Simulation summary

Calculations on LaAgPdIn in R3m with PBEsol yield a volume of 22.5 A^3/atom.

With HSE06, we obtain for Cd2Hg2SSe2Te in C2 a formation enthalpy of -0.50 eV atom⁻¹.

Calculations on Al3Ru4W in P4/mmm, tetragonal with r2SCAN yield a phonon-induced electrical resistivity parallel to the basal plane at 300 K of 8.299 μΩ cm, a phonon-limited resistivity along the c axis at 300 K of 11.44 μΩ cm, an e-ph coupling constant of 0.156 and an electron mean free path (EMFP) at 300 K of 22.58 nm.

Calculations on Ag5Sr in F-43m, cubic with HSE06 yield a lowest ω_opt(Γ) (< 0 if imaginary) of 48.10 cm^-1.

Calculations on Sc3InN4 in I4/mmm with HLE17 yield a theoretical lowest direct bandgap of 1.074 eV.

Calculations on Sn2GaAg in P4/mmm, tetragonal with SCAN+rVV10 (remark: doubtful) yield a Fermi-surface average of v_F of 9.362 10⁵ m/s.

With MACE-MPA-0 (machine-learned potential), we obtain for ordered GeS0.75Se0.25 in P4/mmm, tetragonal a formation enthalpy of -0.20 eV atom⁻¹.

With r2SCAN, we obtain for BaPd2Ge in R-3m a (ρλ)_c of 122.2 10⁻¹⁶ Ω m².

With HISS, we obtain for Ca3LaFe4C4 in I4mm (-1% biaxial strain in the (100) plane) a near-Fermi-level density of states (DOS, window half-width ≈ 0.4 eV) of 0.315 states/eV per atom, a strain-induced change in total energy of 2.123 meV/atom and an average in-plane normal stress (+ tensile, − compressive) of -2.163 GPa.

With MACE-MPA-0 (machine-learned potential), we obtain for Hf4CoSi in I422 a Hill shear modulus of 58.93 GPa, a polycrystalline Young's modulus (Hill) of 155.6 GPa, an elastic constant C11 of 218.0 GPa, an elastic constant C12 of 124.2 GPa, an elastic constant C13 of 100.5 GPa and an elastic constant C33 of 211.3 GPa.

Calculations on Ga2B2N2SbAs in Cm, monoclinic with HISS yield a volume of 13.5 A^3/atom.

Calculations on ScGe2 in Cmcm, orthorhombic with MS1 yield a near-Fermi-level density of states (DOS, window half-width ≈ 0.2 eV) of 0.388 states/eV per atom.

With PET-MAD-S 1.6 (machine-learned potential), we obtain for ordered Sn0.9Si0.1 in R3m, rhombohedral (+3% (0001) biaxial strain) a strain-induced change in total energy of 15.85 meV/atom and an average in-plane normal stress (+ tensile, − compressive) of 2.403 GPa.

With r²SCAN+rVV10, we obtain for ZnAs2 in Pna21, orthorhombic a theoretical lowest direct bandgap of 1.426 eV. Experimentally, ZnAs2 (P21/c) has a band gap of 0.92 eV.

Calculations on CuRhMo6 in Pm-3, cubic with r2SCAN (remark: doubtful: it includes the strain energy of another functional's geometry) yield a formation enthalpy of 0.08 eV atom⁻¹.

With PBEsol, we obtain for ordered Sc0.2Al0.8N in I-4m2, tetragonal a volume of 11.2 A^3/atom.